Simulation summary

a-InGaZnO4, In atom (bonded to 4 O; 3.51 Å from the defect) at interstitial H (charge -1; as H on metal; nearest metals In at 1.7 Å, Ga at 1.9 Å, Ga at 2.9 Å, In at 3.4 Å and In at 3.5 Å); HSE06 on r²SCAN geometries (remark: such values missed their lab check, which had only other elements; a learned potential made the glass; usually not the lowest form at this charge); ¹¹⁵In quadrupolar coupling constant C_Q: 268 MHz